Computed values

[r²SCAN+rVV10] I-covered Al(100) at a coverage of 6.3 I atoms/nm², starting from the clean surface, lateral cell area of 1.27 nm² (remark: a rebuilt layer, which a real surface needn't reach; from a provisional projection): I-Al ICOHP (avg.), added I attached to 2 Al = -3.19 eV, ⟨ICOBI⟩(I–Al), added I, CN_Al = 2 = 0.53